Simulation summary

Task: estimate the HSE06 at r2SCAN's lattice result for the N_i-S_C associate in 4H-SiC in P63mc (4H polytype, charge state -1, point group Cs).
Answer: average distance between the defect N atom and 4 neighboring Si atoms 1.774 Å